α-cristobalite SiO2(101) with 4.9 single silanols per nm², C atom (in C12H31AlN3; bonded to 2 H, N and C; C-N 1.51 Å, C-C 1.51 Å; one of 2 alike) of reacted Al(NEt2)3 (turned into C12H31AlN3 (with H from the slab, on O)), coverage 0.61 per nm² by PBEsol ΔSCF on r2SCAN+rVV10 geometries (remark: its lab check passed, but had no case like this; other products may be lower) → carbon 1s ionisation energy referred to the adsorbate-free surface's vacuum level after calibration against a single measured line 291.57 eV